| crystal | space group | method | remark | Ga2PAs–Al2PAs mixing energy (P21/m endmembers as reference) [meV/atom] |
|---|---|---|---|---|
| Ga3Al5P4As4 | No. 8 | LDA | doubtful: it includes the strain energy of another functional's geometry | -8.264 |
| GaAl3P2As2 | No. 2 | MS-B86bl | doubtful: it includes the strain energy of another functional's geometry | -5.815 |